First-principles data

NiPd₂Fe (space group No. 123), +1% biaxial strain parallel to (001); DFT-PBEsol; strain perpendicular to the (001) plane -1.274 %
MoCo₄Al₅ (space group No. 123), -2.4% biaxial strain parallel to (001); DFT-r2SCAN; strain perpendicular to the (001) plane 3.924 %
scheelite-type NaO₄I, -1% biaxial strain parallel to (001); DFT-PBEsol; strain perpendicular to the (001) plane 0.790 %
YSc₂Pd₃ (space group No. 123), -0.8% biaxial strain parallel to (001); DFT-r2SCAN; strain perpendicular to the (001) plane 0.702 %
UNiP₂ (space group No. 129), +0.5% biaxial strain parallel to (001); DFT-PBEsol; strain perpendicular to the (001) plane -0.630 %
Ta8Co2AlGa (space group P422), -3% biaxial strain in the (001) plane; DFT-r2SCAN; strain perpendicular to the (001) plane 1.965 %
PtPd₂Tl (space group No. 123), -0.8% biaxial strain parallel to (001); DFT-r2SCAN; strain perpendicular to the (001) plane 1.236 %
Y2AgCd (space group P4/mmm), +1.2% biaxial strain in the (001) plane; DFT-r2SCAN; strain perpendicular to the (001) plane -1.147 %
MnGaGe (space group P4/nmm), +2.4% biaxial strain in the (001) plane; DFT-PBEsol; strain perpendicular to the (001) plane -1.356 %
TiNb₂WCo₂ (space group No. 107), +3% biaxial strain parallel to (001); DFT-r2SCAN; strain perpendicular to the (001) plane -2.210 %
TiNb₂Si₂ (space group No. 127), -1.5% biaxial strain parallel to (001); DFT-r2SCAN; strain perpendicular to the (001) plane 1.086 %
PdAu4Ag3 (space group I4/mmm), +2.4% biaxial strain in the (001) plane; DFT-r2SCAN; strain perpendicular to the (001) plane -3.805 %
CeSF (cerium fluorosulfide) (space group No. 129), +0.75% biaxial strain parallel to (001); DFT-PBEsol; strain perpendicular to the (001) plane -0.665 %
MgGeP₂ (magnesium germanium phosphide) (space group No. 122), +3% biaxial strain parallel to (001); DFT-HSE06; strain perpendicular to the (001) plane -4.225 %
Nb2NiPt (space group P2/m), +1.5% biaxial strain in the (001) plane; DFT-r2SCAN; strain perpendicular to the (001) plane -1.279 %
LuVNO (space group No. 123), +3% biaxial strain parallel to (001); DFT-HSE06; strain perpendicular to the (001) plane -0.881 %
YbMn₂Ge₂ (space group No. 139), +1.6% biaxial strain parallel to (001); DFT-r2SCAN (remark: not the ground state); strain perpendicular to the (001) plane -1.011 %
BaSrTi2O6 (space group P4mm), -0.8% biaxial strain in the (001) plane; DFT-PBEsol; strain perpendicular to the (001) plane 0.922 %
tetragonal copper cadmium germanium selenide, +1% biaxial strain parallel to (001); DFT-r2SCAN; strain perpendicular to the (001) plane -1.332 %
BaMgCu (space group No. 129), +1% biaxial strain parallel to (001); DFT-r2SCAN; strain perpendicular to the (001) plane -1.968 %
Ca₂LaInSi (space group No. 107), -0.5% biaxial strain parallel to (001); DFT-r2SCAN; strain perpendicular to the (001) plane 0.275 %
LaMnPtGe2 (space group I-4m2), -3% biaxial strain in the (001) plane; DFT-PBEsol; strain perpendicular to the (001) plane 3.153 %
MnAgIn₂Te₄ (space group No. 121), +3% biaxial strain parallel to (001); DFT-PBEsol; strain perpendicular to the (001) plane -4.760 %
Ba₂Bi₂O₅ (space group No. 46), -1.5% biaxial strain parallel to (001); DFT-HSE06; strain perpendicular to the (001) plane 1.150 %